Computed values

formula & space group & system & functional & remark & result \\
\hline
Al4Sb3As & P-43m & interstitial P, an ordered alloy & r²SCAN+rVV10 & the guest may have taken a host atom's site & Bader charge of the P atom (defect charge +3) -2.03 e \\
rhombohedral LAO & - & P$_{\mathrm{i}}$ defect & DFT-r2SCAN & - & Bader charge of the P atom (defect charge +5) 3.90 e; Bader charge of the P atom (defect charge +3) 2.38 e; Bader charge of the P atom (defect charge +1) 0.93 e; Bader charge of the P atom (defect charge -1) -0.40 e \\